[DFT (r2SCAN)] InGaTe2, sheet (remark: doubtful): electron affinity χ = 3.95 eV
[DFT-PBEsol] HfAuAg in P4/nmm, (100) surface, 6.9 Å film: surface energy γ = 1.78 J m-2
[DFT (r2SCAN)] tetragonal ZrNiCuSi2 in I-4m2: volume per atom = 13.9 Å³ per atom
[PBEsol+DMFT] rhombohedral Co2AgSn4 in R-3m: largest long-lived d-shell local moment in the paramagnetic state = 0.142 μ_B, instantaneous d-shell moment (maximum over sites) = 1.347 μ_B, ratio of the quasiparticle effective mass to the band mass = 1.268
[mBEEF] monoclinic Y2Sc3AlN6 in C2, neutral yttrium vacancy (VY) (site 1 of 2), supercell size: 48 atoms (remark: doubtful: the moment doesn't fit the electron count, so bands are partly filled on this k-mesh): cell spin magnetic moment = 1.63 μ_B, largest atomic spin magnetic moment = 0.426 μ_B
[DFT (r2SCAN)] monoclinic Lu2ScAlO6 in C2/m, neutral aluminum on the scandium site (AlSc), supercell size: 40 atoms: average nearest-neighbor outward relaxation at the defect site = -0.131 Å, greatest distance moved by any host atom = 0.167 Å
[DFT-PBEsol] rhombohedral Ga3AlP3Sb in R3m, neutral phosphorus on the gallium site (PGa) (next to 4 P), supercell size: 32 atoms: calculated occupied-unoccupied gap = 0.000 eV
[DFT (r2SCAN)] (100) orthorhombic VMo surface in Pmmn, d_slab = 9.2 Å: average nearest-neighbour interatomic distance = 2.487 Å, slab thickness between the outermost nuclei = 7.707 Å, closest atom–atom distance = 2.336 Å
[GW (G0W0 from PBE)] orthorhombic Al3PAs2 in Imm2: calculated bandgap = 2.05 eV
[DFT-PBEsol] CoNi2Al4 in C2/m, (001) surface, 12.4 Å film: work function φ = 4.75 eV
[PBEsol+DMFT] tetragonal Cr3Ni12Zn in P4/mmm, substitutional palladium impurity at the nickel site (PdNi) (site 1 of 5), 8.33% Pd substitution: largest long-lived d-shell local moment in the paramagnetic state = 3.770 μ_B, instantaneous d-shell moment (maximum over sites) = 3.955 μ_B
[DFT-PBEsol] trigonal Pb4Cd2Se5Te in P-3m1: B0 = 57 GPa
[hybrid DFT (HSE06)] ZrTiPd2 in P4/mmm, (110) surface, 8.7 Å film: calculated bandgap = 0.00 eV
[DFT-PBEsol] CmAs in Fm-3m, (001) surface, 14.5 Å film: surface energy γ = 0.78 J m-2
[DFT (r2SCAN)] CaMgAuIn, slab model of the (110) surface, ≈12-Å-thick layer, indices in the ordered crystal's lattice basis: work function φ = 3.90 eV
[DFT (r2SCAN)] Pt3Pd13 in Amm2, neutral Pd vacancy (site 6 of 7), 32-atom cell: average nearest-neighbor outward relaxation at the defect site = -0.061 Å, greatest distance moved by any host atom = 0.081 Å